Simulation summary

melt-quenched amorphous Si₀.₅₇Ca₀.₂₂Al₀.₂₁O₁.₂N₀.₃₂ was studied in r²SCAN (remark: a learned potential made the glass), where its static dielectric constant equals 8.13.
melt-quenched amorphous Sr₀.₅₇Si₀.₄₃O₀.₉₅N₀.₃₂ was studied in a learned potential, where its density equals 3.864 g/cm³, its number density equals 64.68 atoms/nm³ and its mean coordination of the cations equals 5.558.
amorphous Ge22Si6Te43.9Se28.1 was studied in a learned potential, where its density equals 4.689 g/cm³, its number density equals 29.45 atoms/nm³ and its mean coordination equals 2.613.
melt-quenched amorphous Al₂O₃-SiO₂ (molar ratio 53.8:46.2) was studied in r2SCAN with HSE06's shift (remark: a learned potential made the glass), where its computed Tauc gap equals 5.92 eV and its refractive index at 633 nm equals 1.633.
Within r²SCAN, melt-quenched amorphous Se₅₂Ge₂₈As₁₀Si₁₀ (remark: a learned potential made the glass) is found to have a static dielectric constant of 12.3.
melt-quenched amorphous HfO₂-TiO₂-SiO₂-Ta₂O₅ (molar ratio 54.3:26.6:12.8:6.4) was studied in r²SCAN (remark: a learned potential made the glass), where its static dielectric constant equals 16.0.
amorphous B56H24Si20 at 1.552 g/cm³ was studied in r2SCAN+rVV10 (remark: a learned potential made the glass), where its Young's modulus equals 59.5 GPa, its mean coordination equals 5.42, its mean bond length equals 1.904 Å, its formation energy equals 0.172 eV/atom and its pressure equals -1.8 GPa.
Within r2SCAN+rVV10, amorphous Zn42Sn27Ge18Al13 oxide (remark: a learned potential made the glass) is found to have a density of 5.457 g/cm³, a Young's modulus of 108 GPa, a mean coordination of the cations of 4.88, a mean bond length of 1.963 Å and a formation energy of -1.89 eV/atom.
Within r2SCAN with HSE06's shift, melt-quenched amorphous Se₅₅Ge₄₅ (remark: a learned potential made the glass; this method failed a lab check: Tauc gap, between like materials) is found to have a computed Tauc gap of 1.14 eV.
Within r2SCAN with HSE06's shift, melt-quenched amorphous Ge₃₂Sb₂₇Te₂₇Se₁₄ (remark: a learned potential made the glass; this method failed a lab check: Tauc gap, between like materials) is found to have a computed Tauc gap of 0.426 eV.
Within r2SCAN+rVV10, melt-quenched amorphous Zn₀.₄₉In₀.₃₅Ga₀.₁₆O₁.₂₅₅ (remark: a learned potential made the glass) is found to have a density of 6.100 g/cm³, a Young's modulus of 101 GPa, a mean coordination of the cations of 4.74, a mean bond length of 2.040 Å and a formation energy of -1.71 eV/atom.
Within r2SCAN with HSE06's shift, amorphous Ge17S67Se16 (remark: a learned potential made the glass) is found to have a refractive index at 1550 nm of 2.118.